Co3SiGe3 [Cm] by DFT (LDA) (remark: doubtful: it includes the strain energy of another functional's geometry) -> formation energy per atom -0.20 eV/atom
antimony telluride (Sb2Te3) [P-3m1] by optB88-vdW -> formation energy per atom -0.11 eV/atom; vs experimental value: Sb2Te3 (rhombohedral, R-3m): formation enthalpy -56.5 kJ/mol, or -0.117 eV/atom (298 K)
La3CaTe4 [P6_3/mmc] by PET-OMAD-S (machine-learned potential) -> formation energy per atom -1.43 eV/atom
LaScZnIn [P42/mmc] by PET-OMat-S (machine-learned potential) -> formation energy per atom -0.29 eV/atom